Calculated properties

| compound | space group | functional | unscreened plasma energy of free electrons [eV] | least unscreened plasma energy over polarisations [eV] | lowest plasmon [eV] | sunlight absorbed by an opaque piece [%] | daylight through a 10 nm film [%] | width of hyperbolic range [eV] |
|---|---|---|---|---|---|---|---|---|
| W2CuP3 | No. 12 | DFT (r2SCAN) | 2.75 | 2.53 | 22.20 | 46 | 26 | 0.00 |